Calculated properties

ωB97X-D3(BJ) predicts that gaseous ZrF (name: zirconium monofluoride) (remark: a ground state's spin is unsure) has a Zr–F distance of 1.863 angstrom.
ωB97X-D3(BJ) gives gaseous ZrF3(NH2) (name: amidotrifluorozirconium) a r(Zr-F) (center to ligand) of 1.909 angstrom, a Zr–N distance of 2.019 angstrom, a θ_min(F–Zr–F) of 108 degrees, a widest angle at zirconium between two Zr–F bonds of 114 degrees, a smallest F–Zr–N valence angle of 108 degrees and a maximum F–Zr–N valence angle of 110 degrees.
ωB97X-D3(BJ) gives gaseous ZrF2Cl⁻ (singlet, anion of: chlorodifluorozirconium) a r(Zr-F) (center to ligand) of 1.944 angstrom, a Zr–Cl distance of 2.413 angstrom, a Cl–Zr–F valence angle of 122 degrees and a F–Zr–F angle of 116 degrees.
ωB97X-D3(BJ) predicts that the homogeneous gas reaction ZrF4 + SiH2 → Zr(SiH2F)F3 (bond insertion) has a length of the reacting Zr–F bond in the first reactant of 1.90 angstrom, a MBO of the reacting Zr–F bond in reactant 1 of 0.92 and a q(Zr) (Hirshfeld, reactant 1) of 1.06 e.
ωB97X-D3(BJ) predicts that gaseous ZrF(NH2) (name: amidofluorozirconium) (remark: a ground state's spin is unsure) has a Zr–F distance of 1.928 angstrom, a Zr–N distance of 2.033 angstrom and a F–Zr–N valence angle of 130 degrees.
PBE0-D3(BJ) gives gaseous ZrF4(NHMe2) a d(Zr-F), centre to ligand of 1.916 angstrom, a d(Zr-N), centre to ligand of 2.442 angstrom, an intrinsic atomic orbital partial charge on the central zirconium of 1.92 e and a Bader charge of the central Zr atom of 2.78 e.
ωB97X-D3(BJ) predicts that gaseous ZrF3(OH)⁺ (doublet, cation of: trifluoro(hydroxo)zirconium) has a r(Zr-F) (center to ligand) of 1.854 angstrom, a Zr–O distance of 2.284 angstrom, a θ_min(F–Zr–F) of 113 degrees, a widest angle at zirconium between two Zr–F bonds of 114 degrees, a smallest F–Zr–O valence angle of 101 degrees and a maximum F–Zr–O valence angle of 108 degrees.
PBE0-D3(BJ) gives gaseous ZrF3 a d(Zr-F), centre to ligand of 1.900 angstrom, an intrinsic atomic orbital partial charge on the central zirconium of 1.52 e and a Bader charge of the central Zr atom of 2.17 e.